Simulation summary

r2SCAN+rVV10 run on Cl2NbO (C2, no. 5) finished: shear modulus = 25 GPa, Young's modulus = 61 GPa
r2SCAN+rVV10 run on Bi6Cu2Sn (R-3m, no. 166) finished: shear modulus = 12 GPa, Young's modulus = 34 GPa
r²SCAN run on Fe3Ho2Si5 (P4/mnc, no. 128) finished: shear modulus = 108 GPa, Young's modulus = 258 GPa
r²SCAN run on TiPt5Cd2 (P4/mmm) finished: shear modulus = 75 GPa, Young's modulus = 199 GPa
r²SCAN run on ordered In0.05Ga0.9Al0.05N (Pmm2, no. 25) finished: shear modulus = 109 GPa, Young's modulus = 276 GPa
r2SCAN+U run on CuZnVO4 (R-3) finished: shear modulus = 17 GPa, Young's modulus = 49 GPa
r²SCAN run on ordered Sc1.5In0.5N (P63/mmc, no. 194) finished: shear modulus = 93 GPa, Young's modulus = 226 GPa
r2SCAN+D4 run on F2N2Y3 (Cmcm, no. 63) finished: shear modulus = 53 GPa, Young's modulus = 135 GPa
r²SCAN run on IrO12Y6 (R-3, no. 148) finished: shear modulus = 72 GPa, Young's modulus = 186 GPa
r²SCAN run on B2CErFe2 (I4/mmm, no. 139) finished: shear modulus = 88 GPa, Young's modulus = 220 GPa
r2SCAN+rVV10 run on I2NbS (P1, no. 1) finished: shear modulus = 17 GPa, Young's modulus = 41 GPa
r²SCAN run on BSi2Ti6 (P-62m, no. 189) finished: shear modulus = 112 GPa, Young's modulus = 271 GPa
r²SCAN run on SbSc2Te (P63/mmc, no. 194) finished: shear modulus = 41 GPa, Young's modulus = 104 GPa
r²SCAN run on CrNbO6Ti (P-421m, no. 113) finished: shear modulus = 110 GPa, Young's modulus = 282 GPa
r²SCAN run on LiScO2 (I41/amd) finished: shear modulus = 87 GPa, Young's modulus = 214 GPa
r²SCAN run on CuInS2 (P3m1, no. 156) finished: shear modulus = 19 GPa, Young's modulus = 53 GPa
r²SCAN run on Be3Te4Zn (Pmn21, no. 31) finished: shear modulus = 37 GPa, Young's modulus = 91 GPa
r²SCAN run on Al2OsPt (P4/mmm, no. 123) finished: shear modulus = 131 GPa, Young's modulus = 332 GPa
r²SCAN run on B4Si2Ti4Zn (Cmmm, no. 65) finished: shear modulus = 133 GPa, Young's modulus = 318 GPa
r²SCAN run on NdNiAl4Ge2 (R-3m) finished: shear modulus = 62 GPa, Young's modulus = 151 GPa
r²SCAN run on BiBrDyNdO4 (P4mm, no. 99) finished: shear modulus = 36 GPa, Young's modulus = 90 GPa
r²SCAN run on MgP2Sn (P41212, no. 92) finished: shear modulus = 20 GPa, Young's modulus = 54 GPa
r²SCAN run on Hf2LuMgN4 (I-4m2, no. 119) finished: shear modulus = 173 GPa, Young's modulus = 414 GPa
r2SCAN+rVV10 run on In2O4Pb (Pnma, no. 62) finished: shear modulus = 59 GPa, Young's modulus = 157 GPa